Crystal  Space group  Case  Functional  Remark  Result
slab model of the orthorhombic Pca21 ZrO2 (111) surface (free-standing, 5 cation layers)  -  polarization axis c, +3% applied biaxial strain, 1 OH⁻ bound to the positively poled surface and as many H⁺ to the negatively poled one per 49 Å² cell  one-shot HSE06 on r2SCAN+rVV10 orbitals and geometries  not checked against measurements  surface energy (mean of both faces, relative to the equally strained crystal and free H2O at 0 K) 1.04 J/m²; energy relative to the bulk monoclinic (P21/c) phase without strain and free H2O at 0 K 437.5 meV per cation; parent-crystal energy at the film's strain, referenced to the bulk monoclinic P21/c phase at zero strain 122.0 meV per cation; H2O adsorption energy per pair of charges placed on the faces, relative to the clean slab (negative if exothermic) -1.394 eV
gas-phase dissociative electron attachment e⁻ + InH2(iPr) → InH2⁻ + iPr  -  -  B2GP-PLYP-D3(BJ)//ωB97X-D3(BJ)  not checked against measurements  0 K thermochemical limit for the reaction 0.97 eV
a-Si2N2O (NH2: 1.7 nm⁻², OH: 3.4 nm⁻², NH: 3.4 nm⁻²)  -  reaction O-H* + Hf(NEtMe)4 → O-Hf(NEtMe)3* + HNEtMe (Hf(NEtMe)4 = tetrakis(ethylmethylamido)hafnium), A = 1.18 nm² per cell  ωB97M-V//r2SCAN+rVV10  not checked against measurements; its edge-sharing tetrahedra may be unusually reactive; one patch of a glass that a learned potential made; the slab has a lower form  reaction energy before product desorption, relative to the separated reactants -2.50 eV; energy of the separated products relative to the separated reactants -1.60 eV; net reaction energy with reactants and products at infinite separation and the surface annealed -1.75 eV; product desorption energy 0.90 eV
Mg2Ni3Si  R-3m, No. 166  relaxed using the r2SCAN functional  LAK  -  G/A (ballistic) across (0001) 0.687 ×10¹⁵ S/m²; G/A (ballistic) across (10-10) 0.347 ×10¹⁵ S/m²; G/A (ballistic) across (11-20) 0.339 ×10¹⁵ S/m²; G/A (ballistic) across (10-11) 0.365 ×10¹⁵ S/m²
amorphous In-Ga-Zn-O (In:Ga:Zn = 10:1:1)  -  In atom (bonded to 6 O; 3.31 Å from the defect) at an O vacancy holding one H (charge +1; as H on metal; the missing O was bonded to 3 In; nearest metals In at 1.9 Å, In at 2.2 Å, In at 2.8 Å, In at 3.3 Å and In at 3.6 Å)  r²SCAN  such values missed their lab check, which had only other elements; a learned potential made the glass  C_Q (e²qQ/h) of ¹¹⁵In 180 MHz; quadrupolar asymmetry parameter ηQ 0.61
the aqueous cleavage of the Sn-O bond of Sn(CH3)(OH)2-OSn(OH)2CH3 (a cluster model of a tin-oxo resist) by oxalic acid  -  3 further explicit waters, etchant at 1 mol/L, a path on which the metal first binds the new group  PBE0-D3(BJ)/SMD//B3LYP-D4  this method missed its lab check; no saddle was found, so a constrained structure stands in for it; includes the metal's uptake of water; the metal may hold too few waters; forms with a further bridge, which can be much lower, were left out  G_rel of the 1st TS (forming Sn–O bond, 25 °C, zero at separated reactants) -12.6 kJ/mol
HfO2(-111) (monoclinic, hydroxylated, 2.3 terminal OH nm⁻² + 2.3 bridging OH nm⁻²)  -  N atom (in C2H7HfNO; bonded to 2 C and Hf, and to Hf of the surface) of the adsorbed product of the step (O)2Hf(NMe2)2* + H2O → (O)2Hf(NMe2)(OH)* + HNMe2 (earlier: Hf(NMe2)4 binds at O-H and loses NMe2 as HNMe2, then the grafted group loses NMe2 as HNMe2 to another O-H), adsorbed at a surface density of 0.76 × 10¹⁴ per cm²  PBEsol ΔSCF on r2SCAN+rVV10 geometries  not checked against measurements; the product may have lower forms  N 1s XPS chemical shift vs. N bonded to 2 C and one Hf in gaseous tetrakis(dimethylamido)hafnium 0.27 eV
hydrogen-terminated silicon (111) with one Si-H bond per top-layer atom  -  etch step (*Si)3Si• + CF4(g) → (*Si)3SiF + CF3(g) (the dangling bond taking F from CF4), simulation cell of 1.15 nm²  transition-state theory on rev-vdW-DF2//r2SCAN+rVV10  r2SCAN+rVV10 missed its lab check on barriers; semilocal DFT tends to lower or remove radicals' barriers  log base 10 of the number of barrier crossings per second per open site from the gas at 25 °C and 1 Torr -12.1; log base 10 of the number of barrier crossings per second per open site from the gas at 250 °C and 1 Torr -5.4; log base 10 of the number of barrier crossings per second per open site from the gas at 600 °C and 1 Torr -1.6; common logarithm of the rate coefficient in s⁻¹ for crossing the barrier from the adsorbed state at 25 °C -3.9
dissociative electron attachment to gas-phase Pd(CO)3 producing Pd(CO)2⁻ and CO  -  -  B2GP-PLYP-D3(BJ)//ωB97X-D3(BJ)  not checked against measurements  0 K thermochemical limit for the reaction 0.31 eV
4H-SiC  P6_3mc, No. 186  nearest-neighbor As(Si)–C(i) pair, 4H polytype, charge 0, spin 1/2, on the hexagonal site of Si, about Cs symmetry, nucleus: Si with 5 C at 1.91 to 2.10 Å, 1.98 Å from the atom with the most spin  DD-PBE0 on HSE06 geometries  -  net unpaired spin inside the atomic Voronoi polyhedron 0.000 electrons
reaction Ir(C2H4)2Cp(g) + 5/2 CH3CH2OH(g) → Ir(s) + 5/2 CH3CHO(g) + 9/2 C2H4(g)  -  -  RPBE//rev-vdW-DF2  this method missed its lab check, putting depositions too far uphill  ΔE_elec of reaction 1.16 eV; Gibbs reaction energy at 200 °C, all gases at 1 bar each -2.08 eV; Gibbs reaction energy at 300 °C, all gases at 1 bar each -2.66 eV; Gibbs reaction energy at 400 °C, all gases at 1 bar each -3.24 eV
InMe3 adsorbed on amorphous SiO2 with 2.1 OSiMe3 and 2.1 OH per nm²  -  associative (non-dissociative) adsorption at 0.69 nm⁻²  RPBE-D3//r2SCAN+rVV10  not checked against measurements; distant slab atoms move, so it may depend on the cell's size; one small patch, and a learned potential made the glass; the surface is metastable, as it has a lower form  E_slab+ads − E_slab − E_ads,free -0.65 eV
the gas-phase dissociative ionization e⁻ + CHF2 → CF2⁺ + H + 2 e⁻  -  -  B2GP-PLYP-D3(BJ)//ωB97X-D3(BJ)  not checked against measurements  0 K thermochemical limit for the reaction 14.02 eV
an isolated pair of neutral H and Zn atoms  -  lowest electronic state found, classical scattering by the repulsive part of the potential, H striking Zn at rest, by laboratory energy  scalar-relativistic r2SCAN  not checked against measurements  nuclear stopping cross section at 102 eV 2.31 eV Å²; nuclear stopping cross section at 305 eV 3.18 eV Å²; nuclear stopping cross section at 1015 eV 3.87 eV Å²; nuclear stopping cross section at 3046 eV 3.56 eV Å²
H2O adsorbed on fluorinated rutile GeO2(110) with 5.6 terminal and 5.6 bridging F per nm²  -  associative (non-dissociative) adsorption at 0.93 nm⁻²  rev-vdW-DF2//r2SCAN+rVV10  not checked against measurements; depends on the slab's thickness  E_slab+ads − E_slab − E_ads,free -0.28 eV
AlN(0001) slab with its topmost Al atoms present as 75% Al–OH and 25% Al–H2O  -  band of the O-H stretch of weakly hydrogen-bonded OH bonded to Al (the lower in wavenumber of 2 such; 5 modes per cell), in-plane cell area of 1.0 nm²  rev-vdW-DF2  not checked against measurements; the slab has an unscreened polarization field  surface-normal component of the infrared intensity per cell 31 km/mol
the aqueous cleavage of the Ge-Si bond of Ge(SiH3)(OH)2-SiH3 (a cluster model of SiGe) by F⁻  -  1 further explicit water, etchant at 1 mol/L, an alternative to the lowest path found, associative path  LC-ωPBE-D3(BJ)/SMD//B3LYP-D4  this method missed its lab check; with so few waters the separated reactants lie too high, so the etchant seems too reactive; ωB97M-V's barriers for Ge and SiGe are far above those from measured etch rates  Δ‡G at 25 °C (greatest increase from the reactants or any preceding local minimum) 109.6 kJ/mol
wurtzite BeO  -  vanadium-on-beryllium substitution  r2SCAN with HSE06 band edges  less sure for a partly filled d or f shell; an unsure finite-size correction; the host's gap may be too narrow; this method missed its lab check  (2+/3+) triple donor level above the valence band 1.09 eV; (2+/3+) triple donor level below the conduction band 8.47 eV
diamond-cubic Ge  Fd-3m, No. 227  point defect Mn(Ge), global-minimum configuration found for each charge state  HSE06  a charge isn't stable at this strain  Ev-referenced 0/-1 charge-state transition energy at +2% biaxial strain in the (001) plane, most favourable orientation -0.073 eV
gaseous BCl(NEtMe)  -  name: chloro(ethylmethylamido)boron  CCSD(T)//ωB97X-D3(BJ)  not checked against measurements  vertical IE 7.76 eV; IE_ad 6.28 eV; vertical electron affinity 0.17 eV; adiabatic electron affinity (EA_a) 0.62 eV; vertical detachment energy of the anion 1.18 eV
α-Al2O3  -  nearest-neighbor N(O)–V(O) pair, charge 0, spin 1/2, about C1 symmetry, nucleus: O with 4 Al at 1.85 to 1.98 Å, 1.85 Å from the atom with the most spin  r2SCAN on HSE06 geometries  -  nuclear quadrupole coupling constant of ¹⁷O 2.17 MHz; net unpaired spin inside the atomic Voronoi polyhedron 0.023 electrons
amorphous In-Ga-Zn-O (In:Ga:Zn = 1:1:2)  -  O atom (of a hydroxyl; neighbours Ga at 1.97 Å (which has 5 O), Zn at 2.10 Å (4 O), Zn at 2.21 Å (4 O); H at 0.971 Å; 0.97 Å from the defect) at interstitial H (charge +1; as a hydroxyl; nearest metals Ga at 2.3 Å, Zn at 2.4 Å, Zn at 2.5 Å, Zn at 2.6 Å and In at 3.1 Å), spectrum broadened by 1 eV, photon energies calibrated using the experimental ZnO peak  LAK with a full core hole on r2SCAN geometries  such values missed their lab check; a learned potential made the glass  onset energy of the oxygen K-edge NEXAFS spectrum at the 0.25 Mb level 533.41 eV; absorption-weighted mean photon energy ⟨E⟩ at the O K edge from 528 to 548 eV 539.13 eV; O K-edge XANES peak energy (peak 1 of 3) 535.4 eV; O K-edge absorption peak energy (2nd of 3 peaks) 538.9 eV; energy position of peak 3 of 3 in the O K-edge absorption spectrum 542.4 eV
the gas-phase dissociative electron attachment e⁻ + SiMeI2 → SiMeI + I⁻  -  -  PBE0-D3(BJ)//ωB97X-D3(BJ)  not checked against measurements  0 K thermochemical limit for the reaction -0.80 eV
CH3C(CH2)N adsorbed on Ni/Si-terminated NiSi(010) (axes b < a < c)  -  -  optB88-vdW//rev-vdW-DF2  the same calculation in rev-vdW-DF2 missed its lab check  reaction energy to form it from the gases CH4, NH3 and H2 1.77 eV